Calculated properties

the europium aluminum vanadium sulfide Eu$_{3}$AlVS$_{7}$ [#173] was studied in r2SCAN, where its V quadrupolar coupling constant C$_{Q}$ (absolute value) equals 2.02 MHz and its highest NQR transition frequency for V equals 0.433 MHz.
the lanthanum ruthenium germanide La$_{7}$Ru$_{2}$Ge$_{2}$ [#44] was studied in r2SCAN, where its avg. Im ε$_{inter}$ for λ from 800 to 2500 nm equals 32.
the magnesium chromium germanide MgCr$_{6}$Ge$_{6}$ [#38] was studied in r2SCAN, where its E$_{form}$ equals -0.04 eV atom⁻¹.
the copper titanium selenide Cu$_{2}$TiSe$_{3}$ [#12] was studied in r2SCAN, where its pressure derivative of the band gap equals -36.9 meV/GPa, its calculated derivative of the band gap with respect to ln V equals 1.92 eV, its calculated a$_{V}$ (lowest direct gap) equals 1.43 eV and its bulk modulus of elasticity equals 52.1 GPa.
C$_{5}$H$_{6}$N$_{3}$NaO$_{7}$ [#11] was studied in r²SCAN+rVV10 shifted to the HSE06 gap, where its optical absorption edge at 1 μm⁻¹ (direct transitions only) equals 3.48 eV, its calculated optical absorption onset relative to E$_{g}$ equals 0.21 eV, its optical absorption edge at 10 μm⁻¹ (direct transitions only) equals 3.53 eV, its direct contribution to the absorption coefficient at 589 nm equals 0.00 per μm and its photovoltaic efficiency limit of a 0.5 μm film from direct optical transitions equals 1.5 %.
the cesium thallium tungsten chloride CsTlWCl$_{6}$ [#149] was studied in r²SCAN+U+rVV10, where its average partial charge on cesium by Bader partitioning equals 0.90 e, its average partial charge on thallium by Bader partitioning equals 0.77 e, its average partial charge on tungsten by Bader partitioning equals 2.15 e and its average partial charge on chlorine by Bader partitioning equals -0.64 e.
La4Co3CrO12 [P-1] was studied in r²SCAN+U, where its Cr 3d electron count per atom (filled states) equals 4.1, its occupied Cr 3d band center relative to the valence band maximum equals -2.38 eV, its O 2p electron count per atom (filled states) equals 4.9 and its occupied O 2p band center relative to the valence band maximum equals -3.13 eV.
Fr2RbAmCl6 [Fm-3m] was studied in r²SCAN+rVV10, where its conduction-band density-of-states effective mass equals 5.7 mₑ, its electron effective density of states (Nc) at 300 K equals 3.4e+20 cm⁻³, its CB1–CB2 separation within the CBM spin channel equals 2.77 eV, its E$_{CBM}$(opposite spin) − E$_{CBM}$ equals 2.55 eV, its m$_{h}$ equals 34 mₑ and its hole density-of-states effective mass equals 13 mₑ.
the thallium lead zirconium telluride Tl$_{2}$PbZrTe$_{4}$ [#15] was studied in r²SCAN+rVV10, where its average partial charge on thallium by Bader partitioning equals 0.48 e, its average partial charge on lead by Bader partitioning equals 0.77 e, its average partial charge on zirconium by Bader partitioning equals 1.81 e and its average partial charge on tellurium by Bader partitioning equals -0.88 e.
Within r2SCAN, Co2NiGa2 [Cmcm] is found to have an elastic constant C$_{44}$ of 44.1 GPa, an elastic constant C$_{55}$ of 132 GPa and an elastic constant C$_{66}$ of 114 GPa.
Within r²SCAN+rVV10, PdTe2O5 [C2/c] is found to have an E$_{form}$ of -0.92 eV atom⁻¹.
the barium strontium mercury arsenide BaSrHgAs$_{2}$ [#36] was studied in r²SCAN+rVV10, where its volume per atom equals 29.9 Å3/atom.